[r²SCAN+rVV10] monolayer h-BN on NiAl(110): work of adhesion W_adh for rigid separation = 0.312 J/m^2, interfacial separation d_int = 3.618 Å, contact work function = 4.907 eV, change in vacuum level upon adsorption of the 2D material = -0.542 eV
[r²SCAN+rVV10] niobium disulfide/single-layer platinum disulfide contact: work of adhesion W_adh for rigid separation = 0.280 J/m^2, interfacial separation d_int = 3.231 Å, contact work function = 6.307 eV, change in vacuum level upon adsorption of the 2D material = -0.240 eV
[r²SCAN+rVV10] monolayer ZrS2 on Co(10-10): work of adhesion W_adh for rigid separation = 1.689 J/m^2, interfacial separation d_int = 1.618 Å, contact work function = 4.799 eV, change in vacuum level upon adsorption of the 2D material = 0.349 eV
[r²SCAN+rVV10] copper(100)/single-layer α-In₂Se₃ (tetrahedral indium down) contact: work of adhesion W_adh for rigid separation = 0.775 J/m^2, interfacial separation d_int = 2.348 Å, contact work function = 4.667 eV, change in vacuum level upon adsorption of the 2D material = 0.921 eV
[r²SCAN+rVV10] palladium ditelluride/single-layer arsenene contact: work of adhesion W_adh for rigid separation = 0.251 J/m^2, interfacial separation d_int = 3.423 Å, contact work function = 4.812 eV, change in vacuum level upon adsorption of the 2D material = -0.233 eV
[r²SCAN+rVV10] monolayer WSSe (S side down) on Zr(0001): work of adhesion W_adh for rigid separation = 2.748 J/m^2, interfacial separation d_int = 1.806 Å, contact work function = 4.382 eV, change in vacuum level upon adsorption of the 2D material = -0.458 eV
[r²SCAN+rVV10] monolayer MoSSe (Se side down) on graphite: work of adhesion W_adh for rigid separation = 0.336 J/m^2, interfacial separation d_int = 3.49 Å, contact work function = 4.283 eV, change in vacuum level upon adsorption of the 2D material = 0.991 eV
[r²SCAN+rVV10] monolayer α-In2Se3 (tetrahedral In down) on Rh(100) (remark: the sheet didn't stay whole): work of adhesion W_adh for rigid separation = 2.973 J/m^2, interfacial separation d_int = 1.933 Å, contact work function = 5.216 eV, change in vacuum level upon adsorption of the 2D material = 0.127 eV